{"formula": "reaction Hf(N(CH3)2)3N* → Hf(N(CH3)2)2N* + N(CH3)2* on Hf/N-terminated HfN(100)", "xc": "rev-vdW-DF2", "remark": "the program warned about an electronic state", "transition-state Hf–N bond length for the bond being broken [angstrom]": 3.48, "magnitude of the imaginary vibrational wavenumber at the saddle point, slab kept rigid [cm^-1]": 149, "q_ads(TS), net Bader charge [e]": -1.42, "ΔZPE‡ (forward) [eV]": -0.03}